According to rVV10, a substitutional Rh impurity at the Si site (RhSi) in orthorhombic silicon disulfide (dopant: Rh, 25%) has a total spin magnetic moment of the cell of 1 Bohr magnetons and a maximum atom-resolved spin moment of 0.403 Bohr magnetons.
At the rev-vdW-DF2 level, Rh₅PtNb₂ (No. 42) (close dopant pair) (remark: doubtful: it includes the strain energy of another functional's geometry) shows a pair interaction energy (negative = attractive) of 0.079 eV.
According to PET-MAD-S 1.6 (machine-learned potential), Cu₄Pd₁₁AgB₂ (No. 123) (middle dopant–dopant configuration) has a pair interaction energy (negative = attractive) of 0.156 eV.
According to MACE-MPA-0 (machine-learned potential), the (101̄0) Zn₂Ni₃Mn surface (No. 164) (7.0 Å thick) has a surface energy σ of 1.8 J m-2.